crystal  symmetry  system  theory  remark  surface energy [J/m2]  observed
CdZnO2  R3m  (11-20) surface plane, 5.1 Å film  DFT (PBE)  -  0.67  -
rutile-type CrO2  -  (001) surface plane, 7.2 Å film  PET-OMat-S (machine-learned potential)  -  1.34  -
CuO  P42/mmc  (101) surface plane, 7.6 Å film  DFT (PBEsol)  -  0.77  -
TiNbGe2  Cmmm  (010) surface plane, 7.0 Å film  DFT (PBE)  doubtful: it includes the strain energy of another functional's geometry  1.08  -
RuIr6  C2/m  (100) surface plane, 4.2 Å film  MACE-MPA-0 (machine-learned potential)  -  3.04  -
TaGe2Sb  R3m  (11-20) surface plane, 3.7 Å film  DFT (PBE)  doubtful: it includes the strain energy of another functional's geometry  0.69  -
AlTaO4  I-4m2  (100) surface plane, 3.8 Å film  DFT (LDA)  -  1.03  -
IrPdSi2  Pmn21  (100) surface plane, 3.5 Å film  DFT (PBE)  doubtful: it includes the strain energy of another functional's geometry  1.43  -
α-MoB2  P6/mmm  (11-20) surface plane, 4.5 Å film  PET-MAD-S 1.6 (machine-learned potential)  -  2.13  -
zinc-blende AlSb  -  (110) surface plane, 8.8 Å film  DFT (LDA)  -  0.72  -
Zn2STe  R3m  (11-20) surface plane, 6.1 Å film  DFT (PBE)  doubtful: it includes the strain energy of another functional's geometry  0.28  -
rock-salt BaSe  Fm-3m  (001) surface plane, 13.3 Å film  PBE+D3  doubtful: it includes the strain energy of another functional's geometry  0.40  -
sylvite (KCl)  -  (001) surface plane, 12.5 Å film  PBE+D3  doubtful: it includes the strain energy of another functional's geometry  0.23  surface energy = 0.11 J/m² (single crystal, (001) face, 298 K, in air, cleavage)
TiGeSi  Fdd2  (010) surface plane, 4.3 Å film  DFT (PBE)  doubtful: it includes the strain energy of another functional's geometry  1.53  -
RhCuAl2  C2/m  (010) surface plane, 8.6 Å film  DFT (PBEsol)  -  1.82  -
SiO2  Pna21  (100) surface plane, 10.3 Å film  LAK  doubtful: it includes the strain energy of another functional's geometry  2.18  SiO2 (amorphous): mean surface energy = 0.26 J/m² (296 K, total surface energy, anhydrous, heat of solution)